First-principles data

Task: estimate the r2SCAN+D3(BJ) result for SiWO4 (space group Cmmm).
Answer: computed band gap 0.00 eV